DFT results

C (Fd-3m, no. 227), point defect Li(C), +1 charge state with 2 unpaired electrons, Li displaced from the lattice site on relaxation by HSE (remark: from a small supercell, whose images affect the defect strongly; rough, as a distortion around the defect is nearly unstable) → Li–C bond-stretching force constant k (3 closest C among the neighbours of Li and of its original site) 14.5 eV/Å², k_stretch(Li–C) for the 4th closest C to Li among those adjacent to it or to its initial site 1.3 eV/Å²